Zr6N6TeS2 in P-31m, no. 162 by r2SCAN meta-GGA → bulk elastic modulus 157 GPa
Ta7Ru in Im-3m by DFT (PBEsol) → bulk elastic modulus 220 GPa
Sc5Co4Si in P4/mmm, no. 123 by r2SCAN meta-GGA → bulk elastic modulus 98 GPa
Mg2SnTe3 in P-3m1, no. 164 by MACE-MPA-0 (machine-learned potential) → bulk elastic modulus 40 GPa